Calculated properties

| Formula | Case | Method | Closest nonbonded contact between adsorbate I and surface F [Å] | Largest adsorption-induced change in Hf-I bond length [Å] |
|---|---|---|---|---|
| HfI4(ads) on surface-fluorinated α-phase Al2O3(0001) with 15.3 bridging F per 100 Å² | coverage 0.73 per nm², intact | r2SCAN+rVV10 | 3.58 | 0.003 |